The point defect Si_{P} in orthorhombic strontium phosphide Sr3P4 in Fdd2 (16b site (0.08, 0.5, 1.0)) was studied in r2SCAN+rVV10 with HSE06 band edges, where its transition level above valence band (+1/0) equals 0.40 eV, its transition level below conduction band (+1/0) equals 1.09 eV, its transition level above valence band (0/-1) equals 0.86 eV and its transition level below conduction band (0/-1) equals 0.63 eV. Within r2SCAN+rVV10 with HSE06 band edges, the point defect V_{Mg} in orthorhombic Mg2CdSeS2 in Cmc21 (remark: further charges may be stable) is found to have a transition level above valence band (+4/+2) of 0.00 eV, a transition level below conduction band (+4/+2) of 3.44 eV, a transition level above valence band (-1/-2) of 1.96 eV and a transition level below conduction band (-1/-2) of 1.48 eV. Within HSE06, Cl on O's site in Rb2(OH)Br in P21/m is found to have a transition level above valence band (+1/0) of 3.60 eV, a transition level below conduction band (+1/0) of 1.45 eV, a transition level above valence band (0/-1) of 3.63 eV and a transition level below conduction band (0/-1) of 1.42 eV. The point defect K_{i} in orthorhombic potassium sodium telluride KNaTe in Pnma was studied in r2SCAN+rVV10 with HSE06 band edges, where its transition level above valence band (+1/0) equals 2.84 eV and its transition level below conduction band (+1/0) equals 0.06 eV.